## HgIn (R-3m), r2SCAN structure
r2SCAN + SOC + Boltzmann transport with a constant mean free path results
remark: not checked against measurements
orbital MR (B ⊥ I, Bλ = 100 T nm, three-axis average): 0.94 %
orbital MR (B ⊥ I, Bλ = 1000 T nm, three-axis average): 27 %
longitudinal orbital magnetoresistance Δρ/ρ at Bℓ = 100 T nm, averaged over three axes: 0.54 %
longitudinal orbital magnetoresistance Δρ/ρ at Bℓ = 1000 T nm, averaged over three axes: 20 %

## F-loss channel forming SF3Cl⁻ in DEA to gaseous SF4Cl
r2SCAN-D4//ωB97X-D3(BJ) results
remark: not checked against measurements
0 K thermochemical threshold energy: -0.35 eV